Formula; Symmetry; Method; Remark; Mixing energy relative to HfSe2Cl2 and HfSe2Br2 in the P-1 structure [meV atom⁻¹]
triclinic Hf2Se4BrCl3; P1, #1; vdW-DF-cx; doubtful: it includes the strain energy of another functional's geometry; 1.131